DFT results

| compound | case | functional | remark | piezoelectric strain coefficient d33,f of a clamped thin film, normal to the film plane [pm/V] |
|---|---|---|---|---|
| ZrO2 (Pca2₁) | (101) film with ε_xx = ε_yy = -1% in the film plane, monodomain, index 1 for the long axis, index 3 for the polarization direction relative to fluorite | r²SCAN | not checked against measurements | -5.50 |